[PBE] tetragonal YScInN3 [No. 107], +4.5% biaxial strain in the (110) plane: a-axis lattice constant = 3.372 Å, lattice parameter c = 14.81 Å, ρ = 5.752 g/cm3, average nearest-neighbour interatomic distance = 2.247 Å, minimum first-shell coordination distance d_min of Sc = 2.167 Å, first-shell Sc bond distance (max.) = 2.496 Å
[WC] α-quartz germanium dioxide [No. 154], +0.75% uniaxial strain along [1-100] (remark: doubtful): hole conductivity effective mass (directional harmonic mean) = 9.033 m₀
[PBEsol] triclinic Si2GeN4 [No. 1], +1% uniaxial strain along [010]: lowest optical-branch frequency at the BZ center (negative for an imaginary mode) = 143.7 cm^-1, average electronic part of the relative permittivity = 4.608, orientationally averaged refractive index in the long-wavelength limit = 2.147
[PBEsol] triclinic SnGeSi4 [No. 2], -1.5% uniaxial strain along [010]: a-axis lattice constant = 6.902 Å, unit cell dimension b = 6.806 Å, lattice parameter c = 6.940 Å, ρ = 3.767 g/cm3, average nearest-neighbour interatomic distance = 2.384 Å, minimum first-shell coordination distance d_min of Ge = 2.382 Å